Crystal & Space group & Theory & Formation energy [eV per atom] \\
\hline
Sc3NbN4 & P63/mmc & DFT-r2SCAN & -1.9 \\
Cd3IrO6 & Ia-3 & DFT-r2SCAN & -1.0 \\
NaBaTaReO6 & F-43m & DFT-PBEsol & -2.4 \\
BiCuVO5 & P21/c & r2SCAN+rVV10 & -1.8 \\
Sr5GeP2 & C2, monoclinic & DFT-r2SCAN & -1.0 \\
tungsten triselenide & P1, triclinic & r2SCAN+rVV10 & -0.4 \\
MnSnVO6 & P2_12_12, orthorhombic & r2SCAN+U+rVV10 & -2.1 \\
TaPt2B & P-3m1 & DFT-r2SCAN & -0.6 \\
MgNiAl5 & Pmma & DFT-r2SCAN & -0.2 \\
Ba2MgIrO6 & Fm-3m, cubic & DFT-r2SCAN & -2.3 \\
Pd7RhSe8 & P-4, tetragonal & DFT-r2SCAN & -0.4 \\
LiMnTe2 & P-31m, trigonal & DFT-r2SCAN & -0.7 \\
LaAu3Zn5 & P6_3/m, hexagonal & DFT-r2SCAN & -0.5 \\
SrW5Si & I4/mmm & DFT-r2SCAN & 0.0 \\
BaAlSn3 & P2/m, monoclinic & DFT-r2SCAN & -0.4 \\
NbAl2C3 & R-3m, rhombohedral & r2SCAN+rVV10 & -0.1 \\